Calculated properties

Compound; Case; Theory; Remark; Result
amorphous In-Zn oxide (In:Zn = 1:2); "In atom (bonded to 5 O; 3.33 Å from the defect) at interstitial H (charge -1; as H on metal; nearest metals Zn at 1.7 Å, Zn at 1.7 Å, Zn at 1.8 Å, Zn at 2.8 Å and In at 3.2 Å)"; DFT (r2SCAN); "not checked against measurements; a learned potential made the glass; it may ionize in a larger cell; usually not the lowest form at this charge; without the cell's charged background, about 0.2 eV higher per unit of positive charge; with the core hole its sign may differ"; "initial-state In 1s core-level shift (CLS) from the mean In binding energy in the defect-free film -0.48 eV; initial-state chemical shift of the In 1s XPS binding energy from the same atom's defect-free value -0.18 eV"
amorphous indium gallium zinc oxide with an atomic ratio of In:Ga:Zn = 3:1:2; "In atom (bonded to 6 O; 3.81 Å from the defect) at an O vacancy holding one H (charge +1; as H on metal; the missing O was bonded to 2 In, 1 Ga and 1 Zn; nearest metals Zn at 2.0 Å, In at 2.1 Å, Ga at 2.3 Å, In at 2.5 Å and Zn at 3.2 Å)"; DFT (r2SCAN); "not checked against measurements; a learned potential made the glass; without the cell's charged background, about 0.2 eV higher per unit of positive charge; with the core hole its sign may differ"; "initial-state In 1s core-level shift (CLS) from the mean In binding energy in the defect-free film -0.09 eV; initial-state chemical shift of the In 1s XPS binding energy from the same atom's defect-free value 0.34 eV"
amorphous In-Ga-Zn oxide (In:Ga:Zn = 4:1:1); "In atom (bonded to 5 O; 2.12 Å from the defect) at an O vacancy holding one H (charge +1; as H on metal; the missing O was bonded to 4 In; nearest metals In at 2.0 Å, In at 2.1 Å, In at 2.2 Å, In at 2.8 Å and In at 3.7 Å)"; DFT (r2SCAN); "not checked against measurements; a learned potential made the glass; without the cell's charged background, about 0.2 eV higher per unit of positive charge; with the core hole its sign may differ"; "initial-state In 1s core-level shift (CLS) from the mean In binding energy in the defect-free film 0.31 eV; initial-state chemical shift of the In 1s XPS binding energy from the same atom's defect-free value -0.03 eV"
amorphous ternary oxide containing indium and zinc in a mole ratio of 1 to 3; "In atom (bonded to 5 O; 3.04 Å from the defect) at interstitial H (charge +1; as a hydroxyl; nearest metals Zn at 2.3 Å, Zn at 2.4 Å, Zn at 2.5 Å, Zn at 2.6 Å and Zn at 2.7 Å)"; DFT (r2SCAN); "not checked against measurements; a learned potential made the glass; without the cell's charged background, about 0.2 eV higher per unit of positive charge; with the core hole its sign may differ"; "initial-state In 1s core-level shift (CLS) from the mean In binding energy in the defect-free film 0.02 eV; initial-state chemical shift of the In 1s XPS binding energy from the same atom's defect-free value 0.03 eV"
amorphous ternary oxide containing indium and gallium in a mole ratio of 1 to 1; "In atom (bonded to 5 O; 2.67 Å from the defect) at interstitial H (charge -1; as a hydroxyl; nearest metals In at 2.7 Å, In at 2.7 Å, Ga at 2.9 Å, In at 3.0 Å and In at 3.0 Å)"; DFT (r2SCAN); "not checked against measurements; a learned potential made the glass; metals trap two of the electrons, and in HSE06 such forms are almost never as stable as charge +1; without the cell's charged background, about 0.2 eV higher per unit of positive charge; with the core hole its sign may differ"; "initial-state In 1s core-level shift (CLS) from the mean In binding energy in the defect-free film 0.45 eV; initial-state chemical shift of the In 1s XPS binding energy from the same atom's defect-free value 0.35 eV"
amorphous ternary oxide containing indium and gallium in a mole ratio of 3 to 1; "In atom (bonded to 6 O; 3.75 Å from the defect) at an O vacancy holding two H (charge 0; as two H on metals; the missing O was bonded to 2 In and 2 Ga; nearest metals Ga at 2.1 Å, In at 2.1 Å, Ga at 2.2 Å, In at 2.5 Å and Ga at 3.3 Å)"; DFT (r2SCAN); "not checked against measurements; a learned potential made the glass; with the core hole its sign may differ"; "initial-state In 1s core-level shift (CLS) from the mean In binding energy in the defect-free film -0.17 eV; initial-state chemical shift of the In 1s XPS binding energy from the same atom's defect-free value 0.04 eV"
amorphous indium gallium zinc oxide with an atomic ratio of In:Ga:Zn = 5:1:3; "In atom (bonded to 5 O and 1 H; to 5 O without the defect; 2.17 Å from the defect) at an O vacancy holding one H (charge +1; as H on metal; the missing O was bonded to 3 In and 1 Zn; nearest metals In at 1.9 Å, In at 2.5 Å, In at 2.5 Å, Zn at 2.6 Å and In at 3.3 Å)"; DFT (r2SCAN); "not checked against measurements; a learned potential made the glass; includes a lasting rearrangement of the glass; without the cell's charged background, about 0.2 eV higher per unit of positive charge; with the core hole its sign may differ"; "initial-state In 1s core-level shift (CLS) from the mean In binding energy in the defect-free film 0.22 eV; initial-state chemical shift of the In 1s XPS binding energy from the same atom's defect-free value 0.11 eV"
amorphous-phase In2O3; "In atom (with a share of the trapped electrons; neighbours O at 2.13, 2.19, 2.28 and 2.61 Å; nearest metal In at 3.04 Å; 1.51 Å from the defect) at an O vacancy (charge 0; the missing O was bonded to 3 In; nearest metals In at 1.5 Å, In at 1.8 Å, In at 3.0 Å, In at 3.6 Å and In at 3.7 Å)"; DFT (r2SCAN); "not checked against measurements; a learned potential made the glass; with the core hole its sign may differ"; "initial-state In 1s core-level shift (CLS) from the mean In binding energy in the defect-free film 0.57 eV; initial-state chemical shift of the In 1s XPS binding energy from the same atom's defect-free value 0.40 eV"
InGaZnO4 in a low-density amorphous state at 5.53 g/cm³; "In atom (neighbours O at 2.11, 2.12, 2.17, 2.21 and 2.31 Å; H at 1.91 Å; nearest metal Ga at 3.27 Å; 1.92 Å from the defect) at interstitial H (charge -1; as H on metal; nearest metals In at 1.9 Å, In at 2.0 Å, Zn at 2.2 Å, Ga at 3.2 Å and Zn at 3.3 Å)"; DFT (r2SCAN); "not checked against measurements; a learned potential made the glass; usually not the lowest form at this charge; without the cell's charged background, about 0.2 eV higher per unit of positive charge; with the core hole its sign may differ"; "initial-state In 1s core-level shift (CLS) from the mean In binding energy in the defect-free film -0.27 eV; initial-state chemical shift of the In 1s XPS binding energy from the same atom's defect-free value -0.43 eV"
amorphous indium gallium zinc oxide with an atomic ratio of In:Ga:Zn = 4:2:3; "In atom (bonded to 5 O; 3.87 Å from the defect) at interstitial H (charge -1; as H on metal; nearest metals Zn at 1.8 Å, In at 1.9 Å, Zn at 3.0 Å, Zn at 3.1 Å and In at 3.2 Å)"; DFT (r2SCAN); "not checked against measurements; a learned potential made the glass; usually not the lowest form at this charge; without the cell's charged background, about 0.2 eV higher per unit of positive charge; with the core hole its sign may differ"; "initial-state In 1s core-level shift (CLS) from the mean In binding energy in the defect-free film -0.09 eV; initial-state chemical shift of the In 1s XPS binding energy from the same atom's defect-free value -0.08 eV"
amorphous ternary oxide containing indium and zinc in a mole ratio of 5 to 1; "In atom (bonded to 6 O; 3.91 Å from the defect) (the lower in shift of 2 such) at an O vacancy holding two H (charge 0; as two H on metals; the missing O was bonded to 4 In and 1 Zn; nearest metals Zn at 1.7 Å, In at 2.4 Å, In at 2.6 Å, In at 2.7 Å and In at 2.7 Å)"; DFT (r2SCAN); "not checked against measurements; a learned potential made the glass; with the core hole its sign may differ"; "initial-state In 1s core-level shift (CLS) from the mean In binding energy in the defect-free film -0.32 eV; initial-state chemical shift of the In 1s XPS binding energy from the same atom's defect-free value -0.16 eV"
amorphous ternary oxide containing indium and zinc in a mole ratio of 1 to 5; "In atom (bonded to 5 O; 3.21 Å from the defect) at interstitial H (charge -1; as a hydroxyl; nearest metals Zn at 2.3 Å, Zn at 2.3 Å, Zn at 2.6 Å, Zn at 2.7 Å and Zn at 2.9 Å)"; DFT (r2SCAN); "not checked against measurements; a learned potential made the glass; it may ionize in a larger cell; metals trap two of the electrons, and in HSE06 such forms are almost never as stable as charge +1; without the cell's charged background, about 0.2 eV higher per unit of positive charge; with the core hole its sign may differ"; "initial-state In 1s core-level shift (CLS) from the mean In binding energy in the defect-free film -0.48 eV; initial-state chemical shift of the In 1s XPS binding energy from the same atom's defect-free value 0.09 eV"
amorphous In-Ga-Zn oxide (In:Ga:Zn = 2:1:1); "In atom (bonded to 5 O; to 6 O without the defect; 3.41 Å from the defect) at an O vacancy holding one H (charge -1; as H on metal; the missing O was bonded to 2 In and 1 Ga; nearest metals In at 1.9 Å, Ga at 2.1 Å, In at 2.3 Å, Zn at 2.7 Å and Zn at 3.2 Å)"; DFT (r2SCAN); "not checked against measurements; a learned potential made the glass; it may ionize in a larger cell; metals trap two of the electrons, and in HSE06 such forms are almost never as stable as charge +1; without the cell's charged background, about 0.2 eV higher per unit of positive charge; with the core hole its sign may differ"; "initial-state In 1s core-level shift (CLS) from the mean In binding energy in the defect-free film 0.27 eV; initial-state chemical shift of the In 1s XPS binding energy from the same atom's defect-free value 0.08 eV"
amorphous In-Zn oxide (In:Zn = 1:1); "In atom (bonded to 5 O; 2.61 Å from the defect) at interstitial H (charge -1; as H on metal; nearest metals Zn at 1.6 Å, Zn at 1.8 Å, In at 2.6 Å, In at 2.8 Å and Zn at 3.2 Å)"; DFT (r2SCAN); "not checked against measurements; a learned potential made the glass; usually not the lowest form at this charge; includes a lasting rearrangement of the glass; without the cell's charged background, about 0.2 eV higher per unit of positive charge; with the core hole its sign may differ"; "initial-state In 1s core-level shift (CLS) from the mean In binding energy in the defect-free film 0.21 eV; initial-state chemical shift of the In 1s XPS binding energy from the same atom's defect-free value 0.19 eV"
amorphous indium gallium zinc oxide with an atomic ratio of In:Ga:Zn = 10:1:1; "In atom (bonded to 5 O; 2.92 Å from the defect) at an O vacancy (charge +2; the missing O was bonded to 3 In; nearest metals In at 2.1 Å, In at 2.3 Å, In at 2.5 Å, In at 2.9 Å and In at 3.4 Å)"; DFT (r2SCAN); "not checked against measurements; a learned potential made the glass; without the cell's charged background, about 0.2 eV higher per unit of positive charge; with the core hole its sign may differ"; "initial-state In 1s core-level shift (CLS) from the mean In binding energy in the defect-free film -0.12 eV; initial-state chemical shift of the In 1s XPS binding energy from the same atom's defect-free value -0.23 eV"
amorphous In-Zn oxide (In:Zn = 2:1); "In atom (bonded to 6 O; 2.73 Å from the defect) at interstitial H (charge +1; as a hydroxyl; nearest metals Zn at 2.4 Å, Zn at 2.5 Å, In at 2.6 Å, In at 2.7 Å and In at 2.9 Å)"; DFT (r2SCAN); "not checked against measurements; a learned potential made the glass; without the cell's charged background, about 0.2 eV higher per unit of positive charge; with the core hole its sign may differ"; "initial-state In 1s core-level shift (CLS) from the mean In binding energy in the defect-free film 0.07 eV; initial-state chemical shift of the In 1s XPS binding energy from the same atom's defect-free value 0.37 eV"
amorphous indium gallium zinc oxide with an atomic ratio of In:Ga:Zn = 1:2:1; "In atom (bonded to 6 O; 3.11 Å from the defect) at interstitial H (charge -1; as H on metal; nearest metals In at 1.8 Å, Ga at 2.2 Å, Ga at 2.7 Å, Zn at 3.1 Å and In at 3.1 Å)"; DFT (r2SCAN); "not checked against measurements; a learned potential made the glass; usually not the lowest form at this charge; without the cell's charged background, about 0.2 eV higher per unit of positive charge; with the core hole its sign may differ"; "initial-state In 1s core-level shift (CLS) from the mean In binding energy in the defect-free film -0.17 eV; initial-state chemical shift of the In 1s XPS binding energy from the same atom's defect-free value -0.13 eV"
amorphous indium gallium zinc oxide with an atomic ratio of In:Ga:Zn = 1:1:4; "In atom (bonded to 5 O; 3.78 Å from the defect) at an O vacancy (charge +2; the missing O was bonded to 1 In and 3 Zn; nearest metals In at 1.6 Å, Zn at 2.5 Å, Zn at 2.5 Å, Zn at 2.7 Å and Ga at 3.0 Å)"; DFT (r2SCAN); "not checked against measurements; a learned potential made the glass; without the cell's charged background, about 0.2 eV higher per unit of positive charge; with the core hole its sign may differ"; "initial-state In 1s core-level shift (CLS) from the mean In binding energy in the defect-free film 0.44 eV; initial-state chemical shift of the In 1s XPS binding energy from the same atom's defect-free value 0.17 eV"
amorphous indium gallium zinc oxide with an atomic ratio of In:Ga:Zn = 2:2:1; "In atom (bonded to 5 O; 3.59 Å from the defect) at interstitial H (charge -1; as H on metal; nearest metals In at 1.8 Å, Ga at 1.9 Å, Zn at 3.3 Å, In at 3.4 Å and In at 3.4 Å)"; DFT (r2SCAN); "not checked against measurements; a learned potential made the glass; usually not the lowest form at this charge; includes a lasting rearrangement of the glass; without the cell's charged background, about 0.2 eV higher per unit of positive charge; with the core hole its sign may differ"; "initial-state In 1s core-level shift (CLS) from the mean In binding energy in the defect-free film 0.18 eV; initial-state chemical shift of the In 1s XPS binding energy from the same atom's defect-free value 0.13 eV"
amorphous indium gallium zinc oxide with an atomic ratio of In:Ga:Zn = 2:3:1; "In atom (bonded to 5 O; 2.94 Å from the defect) at interstitial H (charge +1; as a hydroxyl; nearest metals Ga at 2.4 Å, In at 2.6 Å, In at 2.9 Å, Zn at 3.0 Å and Ga at 3.1 Å)"; DFT (r2SCAN); "not checked against measurements; a learned potential made the glass; includes a lasting rearrangement of the glass; without the cell's charged background, about 0.2 eV higher per unit of positive charge; with the core hole its sign may differ"; "initial-state In 1s core-level shift (CLS) from the mean In binding energy in the defect-free film -0.01 eV; initial-state chemical shift of the In 1s XPS binding energy from the same atom's defect-free value -0.26 eV"
amorphous indium gallium zinc oxide with an atomic ratio of In:Ga:Zn = 3:1:1; "In atom (bonded to 5 O; to 6 O without the defect; 2.76 Å from the defect) at an O vacancy (charge 0; the missing O was bonded to 3 In and 1 Ga; nearest metals In at 1.7 Å, Ga at 1.7 Å, In at 2.6 Å, In at 2.8 Å and In at 3.5 Å)"; DFT (r2SCAN); "not checked against measurements; a learned potential made the glass; with the core hole its sign may differ"; "initial-state In 1s core-level shift (CLS) from the mean In binding energy in the defect-free film 0.05 eV; initial-state chemical shift of the In 1s XPS binding energy from the same atom's defect-free value 0.26 eV"
amorphous indium gallium zinc oxide with an atomic ratio of In:Ga:Zn = 1:4:1; "In atom (neighbours O at 2.09, 2.17, 2.21, 2.31 and 2.32 Å; H at 1.86 Å; nearest metal Ga at 2.91 Å; 1.86 Å from the defect) at interstitial H (charge -1; as H on metal; nearest metals In at 1.9 Å, In at 2.0 Å, Zn at 2.8 Å, In at 2.9 Å and Ga at 3.2 Å)"; DFT (r2SCAN); "not checked against measurements; a learned potential made the glass; usually not the lowest form at this charge; without the cell's charged background, about 0.2 eV higher per unit of positive charge; with the core hole its sign may differ"; "initial-state In 1s core-level shift (CLS) from the mean In binding energy in the defect-free film 0.11 eV; initial-state chemical shift of the In 1s XPS binding energy from the same atom's defect-free value -0.25 eV"
amorphous indium gallium zinc oxide with an atomic ratio of In:Ga:Zn = 5:1:6; "In atom (neighbours O at 2.12, 2.15, 2.17, 2.17, 2.32 and 2.32 Å; nearest metal In at 2.95 Å), pristine structure from quench run 3"; DFT (r2SCAN); "not checked against measurements; a learned potential made the glass"; initial-state In 1s core-level shift (CLS) from the mean In binding energy in the defect-free film 0.06 eV
amorphous ternary oxide containing indium and gallium in a mole ratio of 2 to 1; "In atom (bonded to 4 O and 1 H; to 6 O without the defect; 2.14 Å from the defect) at an O vacancy holding two H (charge 0; as two H on metals; the missing O was bonded to 4 In; nearest metals In at 2.1 Å, In at 2.2 Å, In at 2.6 Å, In at 2.6 Å and In at 3.5 Å)"; DFT (r2SCAN); "not checked against measurements; a learned potential made the glass; with the core hole its sign may differ"; "initial-state In 1s core-level shift (CLS) from the mean In binding energy in the defect-free film 0.48 eV; initial-state chemical shift of the In 1s XPS binding energy from the same atom's defect-free value 0.69 eV"